Computed values

The reaction SiH4(g) + Cl* → H* + SiH3Cl(g) (exchange with a surface group; the two bonds swap partners) at a surface Si atom on Cl-covered Si(001)-2×1, strained by +1.5% in its plane (2.44 nm² cell) was studied in RPBE//r2SCAN+rVV10 (remark: not checked against measurements), where its energy of adsorption before reaction, with negative values for bound states equals 0.08 eV, its reaction energy ΔE, separated reactants → separated products equals -0.16 eV, its E<sub>rxn</sub> with the gaseous product still adsorbed, relative to the separated reactants equals 0.74 eV and its energy of desorption of the gaseous product equals -0.90 eV.